Relaxed structures from a DFT study of these cases:
- MoCl5 adsorbed on a full inhibitor layer of phenylphosphonic acid (bound by PhPO3H2 + OH* → PC6H6O3* + H2O; 3.6 per nm²) on amorphous Al2O3 with 7.2 OH per nm²
- the reaction [C6H5O3P]H* + MoCl5 → [C6H5O3P]MoCl4* + HCl at a full inhibitor layer of phenylphosphonic acid (bound by PhPO3H2 + OH* → PC6H6O3* + H2O; 3.6 per nm²) on amorphous Al2O3 with 7.2 OH per nm²
- the reaction MoCl5 → MoCl4* + Cl* at a full inhibitor layer of phenylphosphonic acid (bound by PhPO3H2 + OH* → PC6H6O3* + H2O; 3.6 per nm²) on amorphous Al2O3 with 7.2 OH per nm²
- the reaction O-H* + MoCl5 → O-MoCl4* + HCl at a full inhibitor layer of phenylphosphonic acid (bound by PhPO3H2 + OH* → PC6H6O3* + H2O; 3.6 per nm²) on amorphous Al2O3 with 7.2 OH per nm²
- MoCl5 adsorbed on a full inhibitor layer of phenylphosphonic acid (bound by PhPO3H2 + OH* → PC6H6O3* + H2O; 3.6 per nm²), less one molecule per cell, on amorphous Al2O3 with 7.2 OH per nm²
- the reaction O-H* + MoCl5 → O-MoCl4* + HCl at a full inhibitor layer of phenylphosphonic acid (bound by PhPO3H2 + OH* → PC6H6O3* + H2O; 3.6 per nm²), less one molecule per cell, on amorphous Al2O3 with 7.2 OH per nm²
- the reaction MoCl5 → MoCl4* + Cl* at a full inhibitor layer of phenylphosphonic acid (bound by PhPO3H2 + OH* → PC6H6O3* + H2O; 3.6 per nm²), less one molecule per cell, on amorphous Al2O3 with 7.2 OH per nm²
- the reaction [C6H5O3P]H* + MoCl5 → [C6H5O3P]MoCl4* + HCl at a full inhibitor layer of phenylphosphonic acid (bound by PhPO3H2 + OH* → PC6H6O3* + H2O; 3.6 per nm²), less one molecule per cell, on amorphous Al2O3 with 7.2 OH per nm²

They can include metastable forms and reference structures, such as a clean host or a free molecule. Learned potentials proposed many of the starting structures, and made any amorphous part.

A slab (Al36C18Cl4H28MoO67P3, net moment 1 μB), relaxed in r2SCAN+rVV10 with the first 52 atoms held:
157
Lattice="10.3634 0 0 -0.0736 10.699 0 0 0 30" pbc="T T F"
H 0.559 4.656 6
H 9.607 0.713 6.199
H 5.632 10.403 6.731
O 0.467 5.129 6.829
O 9.748 10.666 6.761
H 9.216 6.821 7.071
O 5.081 10.394 7.52
H 5.85 3.325 7.611
H 1.074 0.032 7.696
O 8.667 6.339 7.703
O 9.895 2.857 7.856
O 7.309 9.059 7.923
O 7.394 1.112 8.008
O 5.21 2.731 8.013
O 2.407 3.369 8.13
Al 9.449 4.684 8.081
Al 1.776 5.05 8.104
O 2.843 6.349 8.106
Al 8.641 10.293 8.097
O 1.708 0.529 8.281
Al 1.059 2.227 8.485
Al 5.694 1.061 8.626
O 7.882 4.029 8.639
O 9.609 8.793 8.656
Al 8.473 2.212 8.85
Al 5.698 9.097 8.78
Al 8.071 7.672 8.858
O 3.776 9.044 9.201
Al 3.864 3.176 9.336
O 0.419 4.942 9.326
O 9.387 0.712 9.424
Al 3.141 7.388 9.432
O 4.031 1.361 9.509
O 6.329 7.542 9.528
Al 2.936 10.63 9.5
O 5.972 10.427 9.972
Al 6.879 4.149 10.114
O 0.801 2.328 10.245
O 5.134 4.168 10.174
Al 10.305 8.272 10.16
O 1.593 7.613 10.329
O 9.011 7.104 10.36
O 7.605 2.534 10.503
O 2.728 4.054 10.619
Al 0.226 0.58 10.739
O 4.096 6.629 10.674
Al 0.954 4.024 10.781
O 1.936 10.629 10.955
O 7.274 5.504 11.122
Al 5.875 6.843 11.183
O 9.971 9.604 11.252
Al 4.009 4.947 11.604
Al 8.892 5.947 11.722
Al 5.91 10.096 11.693
O 9.951 4.479 11.851
Al 8.067 1.67 11.976
Al 1.924 7.296 12.053
O 9.825 1.352 12.195
O 6.366 8.378 12.208
O 7.23 0.27 12.458
O 2.331 5.705 12.482
O 5.288 5.879 12.568
O 0.175 7.41 12.699
Al 2.554 10.398 12.682
O 4.443 10.501 12.7
Al 10.026 9.145 12.922
O 2.732 8.533 13
O 7.755 2.958 13.116
O 3.824 3.91 13.1
O 2.4 1.38 13.424
Al 9.283 3.896 13.494
O 0.848 10.242 13.517
O 8.808 5.771 13.642
Al 0.488 1.293 13.7
Al 3.672 2.445 13.992
Al 6.845 8.503 13.97
Al 2.647 4.925 14.077
O 8.729 8.889 14.102
O 5.325 1.858 14.206
O 0.292 3.001 14.228
Al 5.312 5.906 14.268
Al 5.224 0.065 14.413
Al 10.277 6.749 14.431
Al 6.76 2.91 14.647
O 4.854 8.699 14.567
O 1.027 5.377 14.676
Al 3.071 7.959 14.712
O 3.661 6.267 14.801
O 6.705 6.946 14.818
O 9.489 1.047 15.007
O 6.127 4.538 14.979
O 6.743 10.092 14.97
O 1.195 7.911 15.053
O 8.472 3.786 15.186
O 2.955 3.497 15.297
Al 7.678 5.476 15.31
Al 8.47 10.311 15.26
H 0.785 4.942 15.532
H 5.096 8.587 15.502
O 3.917 0.228 15.683
H 1.005 8.438 15.838
Al 9.804 2.733 15.905
H 2.311 3.151 15.933
O 9.455 6.602 16.064
O 6.707 1.998 16.272
O 3.211 8.607 16.43
O 1.523 10.448 16.553
H 1.267 1.084 16.706
P 3.001 10.104 16.692
O 1.008 2.101 16.821
O 0 4.398 16.793
O 9.118 9.944 16.9
H 10.084 10.116 16.886
O 7.881 5.268 17.169
P 9.388 5.513 17.213
H 5.215 3.924 17.253
O 8.856 2.412 17.456
P 7.403 2.059 17.616
H 0.828 2.211 17.77
H 3.413 1.888 18.12
Cl 7.027 8.298 18.165
O 7.35 0.624 18.298
C 5.502 3.939 18.298
H 1.619 5.609 18.443
C 3.535 10.452 18.352
C 3.62 1.073 18.806
C 6.524 3.105 18.756
H 4.113 5.485 18.814
C 9.887 5.841 18.882
H 3.827 8.39 18.874
Mo 8.45 9.965 18.928
C 4.884 4.815 19.179
C 0.879 5.758 19.22
Cl -0.012 8.766 19.158
C 3.83 9.411 19.233
H 7.874 6.016 19.606
Cl 9.894 1.047 19.783
C 8.921 5.986 19.876
C 3.912 1.348 20.134
C 6.903 3.129 20.1
H 3.927 2.374 20.479
H 7.697 2.479 20.452
C 5.27 4.848 20.517
C 1.264 5.869 20.545
C 4.131 9.693 20.558
H 2.314 5.811 20.809
C 4.204 0.309 21.009
C 6.268 3.997 20.978
Cl 7.659 9.664 21.052
H 4.795 5.542 21.202
C 9.317 6.091 21.203
H 4.379 8.887 21.237
C 0.301 6.042 21.536
H 4.443 0.525 22.043
H 6.565 4.018 22.019
H 8.568 6.215 21.976
H 0.605 6.129 22.573
